| compound | symmetry | case | theory | result |
|---|---|---|---|---|
| orthorhombic TiCr₂NbO₈ | C222 | pressurized to 4.5 GPa | vdW-DF-cx | total magnetic moment per atom 0.42 μB/atom |
| hexagonal Ba₂PtCoSb₂ | P6̄m2 | - | PBEsol | lowest zone-center optical phonon frequency (negative if imaginary) 36.86 cm⁻¹ |